Calculated properties

## GeICl2 (C2/m)
rev-vdW-DF2 results
energy of formation: -0.7 eV/atom

## Mo3BaO3N2 (Pmna)
r2SCAN meta-GGA results
energy of formation: -1.7 eV/atom

## RbFe(SO4)2 (P-3)
r2SCAN+U results
energy of formation: -1.8 eV/atom

## VRuP (Pnma), no spin
r2SCAN meta-GGA results
energy of formation: -0.7 eV/atom

## MnTbO4 (I4_1/amd)
r2SCAN+U results
energy of formation: -2.5 eV/atom

## Pd2RhCe (P4/mmm)
r2SCAN meta-GGA results
energy of formation: -0.8 eV/atom

## LaBiOS2 (P21/m)
r2SCAN+rVV10 results
energy of formation: -2.0 eV/atom

## Li2Hf3O7 (P21)
HSE06 hybrid DFT results
energy of formation: -3.2 eV/atom

## CoSc2Lu (C2/m)
GGA-PBEsol results
energy of formation: -0.2 eV/atom

## Pb3HgS4 (Amm2)
r2SCAN meta-GGA results
energy of formation: -0.5 eV/atom

## InSe (I4/mmm)
r2SCAN meta-GGA results
energy of formation: -0.6 eV/atom
lab value: InSe (phase not stated): formation enthalpy -28.2 kcal/mol (298 K, combustion calorimetry)

## Fe3Co3Ge2 (P-4m2)
r2SCAN meta-GGA results
energy of formation: -0.2 eV/atom